Simulation summary

formula & space group & system & experiment & method & calculated electronic band gap [eV] \\
\hline
MgTe & P42/mnm & (100) surface, 3.9 Å film & bulk MgTe (phase not stated): band gap 3.49 eV & HSE06 hybrid DFT & 3.6 \\
Cu5Pt6As(001) slab & Immm & slab thickness = 17.6 Å & - & HSE06 hybrid DFT & 0.0 \\
AlSc3N4(010) slab & Pmmn & slab thickness = 11.1 Å & - & HSE06 hybrid DFT & 1.5 \\
Li2RaGeSe4 & I-42m & (100) surface, 10.5 Å film & - & MS0 & 2.2 \\
Sn2Zn2Ca(100) slab & I4/mmm & slab thickness = 4.5 Å & - & r2SCAN meta-GGA & 0.0 \\
AgY2Se(001) slab & Cmcm & slab thickness = 6.2 Å & - & HISS & 0.0 \\
Bi2Sb2S3Te3 & P2/m & sheet, 2 layers & - & HISS & 0.6 \\
Pd6Sb2P & P-62m & - & - & HSEsol & 0.0 \\
ZnCoRhTa & F-43m & - & - & HSE06 hybrid DFT & 0.0 \\
Mg5Ba2Si3 & P4mm & - & - & r2SCAN meta-GGA & 0.0 \\
Pd3Au3Ga2 & P-62m & - & - & HSE06 hybrid DFT & 0.0 \\
Pt2La3Ge4(010) slab & C2/m & slab thickness = 8.7 Å & - & HSE12s & 0.0 \\
Tl3ClBr2(100) slab & Immm & slab thickness = 11.5 Å & - & DFT (PBEsol) & 1.8 \\
Rh3CoAs4S4 & R3 & - & - & DSH & 1.6 \\
TlPbCsCl6(11-20) slab & P312 & slab thickness = 14.4 Å & - & HSE06 hybrid DFT & 3.2 \\
melilite-type CuBa2Ge2O7(100) slab & - & slab thickness = 12.7 Å & - & HISS & 3.3 \\
CsCl-type IrYb & - & - & - & HSEsol & 0.0 \\
TaCoTe2 & P21/c & - & - & rVV10 & 0.0 \\
Ga4PdRh2Y(11-20) slab & R-3m & slab thickness = 4.2 Å & - & DFT (PBEsol) & 0.0 \\
In5Ge & Cmmm & - & - & HSE03 & 0.0 \\
Sr3RuC4 & C2/m & (010) surface, 5.6 Å film & - & HSE06 hybrid DFT & 0.0 \\
MoNb2Ge6(001) slab & C222 & slab thickness = 20.1 Å & - & HSE06 hybrid DFT & 0.0 \\
Ni2Nd2Mg & P4/mbm & - & - & HSE06 hybrid DFT & 0.0 \\
HgMgS2(11-20) slab & R-3m & slab thickness = 5.9 Å & - & r2SCAN meta-GGA & 2.1 \\